Computed values

According to r2SCAN+rVV10, polar orthorhombic (Pca21) ZrO2 with Y on 12.5% of the cation sites and compensating vacancies on 3.12% of the O sites, with the dopants filling adjacent cation planes in turn, normal to the polar phase's a axis (stress-free, Zr28Y4O62 cell, uniform polarization reversal through the tetragonal structure) (remark: the polar phase is strongly distorted; includes an atom's hop to another site) has a volume per cation at the transition state of 34.28 Å^3 and a theoretical band-gap energy (at the transition state) of 4.4 eV.
At the r2SCAN level, a Ga atom (bonded to 4 O; 3.85 Å from the defect) (the lower in coupling of 2 such) at interstitial H (charge +1; as a hydroxyl; nearest metals Ga at 2.5 Å, Ga at 2.5 Å, Zn at 2.6 Å, Zn at 2.9 Å and Ga at 3.1 Å) in amorphous gallium-zinc oxide (5:1 Ga:Zn) (remark: such values missed their lab check; a learned potential made the glass) shows a C_Q(⁷¹Ga) of -25.2 MHz and a η (EFG) of 0.86.
According to rev-vdW-DF2, CHCHCHCHCH on W(110) (remark: this method missed its lab check) has a ΔE$_{form}$ (ref. CH$_{4}$(g) and H$_{2}$(g)) of 2.77 eV.
According to r2SCAN+rVV10, a C atom (in C2H5; bonded to 3 H and C; one of 2 alike) of reacted AlEt3 (split into C2H5Al (on O) and 2 × C2H5 (on Al)) on clean α-Al$_{2}$O$_{3}$(0001) surface (adsorption density 0.73 nm⁻²) (remark: other products may be lower) has a distance from C to its nearest bonded H neighbour of 1.09 Å, a maximum C–H bond length of 1.10 Å, an internuclear distance of the carbon-carbon bond of 1.54 Å and a vertical distance above the highest heavy atom of the adsorbate-free surface of 3.1 Å.
According to binary-encounter-Bethe (BEB) theory on Hartree-Fock orbitals with an ωB97M-V threshold, gaseous AsH2(OMe) (name: methoxyarsine) (remark: not checked against measurements) has an electron-impact ionisation rate coefficient for Maxwellian electrons at kT = 2 eV of 1.9e-16 m³/s, an electron-impact ionisation rate coefficient for Maxwellian electrons at kT = 3 eV of 1.6e-15 m³/s, an electron-impact ionisation rate coefficient for Maxwellian electrons at kT = 5 eV of 1.1e-14 m³/s and an electron-impact ionisation rate coefficient for Maxwellian electrons at kT = 10 eV of 5.8e-14 m³/s.
At the r2SCAN level, GaAs (F-43m) with Sn replacing 3.12% of the Ga atoms (6.9×10²⁰ cm⁻³) (periodic charge-neutral doping, pristine r2SCAN lattice constants, SOC not included) (remark: the same calculation in HSE06 missed its lab check) shows a theoretical ΔE$_{g}$ on doping (host-like band edges) of -0.031 eV.
According to scalar-relativistic ωB97M-V, an isolated pair of neutral Mg and P atoms (lowest electronic state found, classical scattering by the repulsive part of the potential, by centre-of-mass energy) (remark: not checked against measurements) has a σ$_{m}$ at 100 eV of 2.61 Å², a σ$_{m}$ at 300 eV of 1.40 Å², a σ$_{m}$ at 1000 eV of 0.637 Å² and a σ$_{m}$ at 3000 eV of 0.251 Å².
According to r2SCAN+rVV10, the band of the Si-O stretch of OH bonded to Si (mixed with the motion of the slab's own bonds; 3 modes per cell) at the reacting site before the step O-H* + SiH3(NiPr2) → O-SiH3* + HNiPr2 on amorphous SiO$_{2}$ with a surface OH density of 4.1 nm⁻² (lateral cell size 1.5 nm²) (remark: one small patch, and a learned potential made the glass) has an avg. bond length (stretching bonds) of 1.619 Å, a Cartesian force constant of the bonded pair projected onto the bond axis of 28.4 eV/Å² and a proportion of the band due to the named motion of 67 %.
At the LAK on r2SCAN geometries level, an O atom (bonded to 2 In and 1 Ga at 1.81 to 2.11 Å) in amorphous InGaZnO4 of low density (5.53 g/cm³) (defect-free, quenched sample 3) (remark: such values missed their lab check; a learned potential made the glass) shows a C_Q(¹⁷O) of 3.28 MHz.
At the rev-vdW-DF2 level, Sb_3 on single-layer MoS$_{2}$ (lowest-energy geometry found, no chemical reaction with the support) (remark: the same calculation in r2SCAN+rVV10 missed its lab check) shows an energy per atom to break the cluster up completely into isolated adatoms on the surface of 1.63 eV, a detachment energy of one atom to an isolated adatom of 2.20 eV and an average binding energy per atom of the supported cluster, free-atom reference (positive = bound) of 2.13 eV.
At the HSE06 (partly with r2SCAN force constants) + T-matrix and Boltzmann transport level, indium at the silicon position in β-silicon nitride (1E20 defects/cm3 of charge -3, In shifted off its lattice site (interstitial-like, adjacent vacancy), no phonon scattering by carriers, single-mode RTA, 300 K) (remark: the same calculation in r2SCAN missed its lab check on dopants that give free carriers; the defect's scattering is probably a little low; this method makes the pure crystal's conductivity far too high) shows a frequency below which phonons contribute 50% of κ$_{L}$ of 3.6 THz and a MFP at the 50% point of the phonon thermal conductivity accumulation function of 100 nm.
At the r2SCAN+rVV10 level, the reaction 2 As (top layer) → As2(g) + a dimer vacancy (desorption of a group V dimer) at the two atoms of one dimer (bare As and bare As) on clean GaAs(001)-β2(2×4) (the dimer is a top one, 2.55 nm² cell) (remark: not checked against measurements; for the first to leave a perfect terrace; no saddle was found) shows a ΔE‡ of 3.56 eV.